DFT results

Within r2SCAN+rVV10, a loss peak (mostly the Si-O stretch of O bonded to Hf and Si) in the infrared difference spectrum (after less before, reacting groups only, field normal to the surface, 20 cm-1 line width) of the step O-H* + O-Hf(NEtMe)3* → (O)2Hf(NEtMe)2* + HNEtMe (earlier: Hf(NEtMe)4 binds at O-H and loses NEtMe as HNEtMe) on amorphous SiO2 with 4.1 OH per nm² (1.5 nm² cell) (remark: not checked against measurements; one small patch, and a learned potential made the glass; the product may have lower forms) is found to have an infrared (IR) absorption intensity lost per simulation cell, as for one line of the same height of 150 km/mol.
Within DFT-r2SCAN, zirconium boride (ZrB2) (space group P6/mmm) (structure type AlB2, shear plane (10-11), shear direction [-12-10], other σij = 0) is found to have a separation of the zirconium–boron neighbours most extended by the load when sheared to 29.3% strain of 3.090 Å and a separation of the zirconium–boron neighbours most extended by the load when sheared to 29.8% strain of 3.345 Å.